DFT results

crystal	system	functional	theoretical band gap [eV]
CdCoBr4	2D form, biaxially strained in plane by +1%	r2SCAN	1.66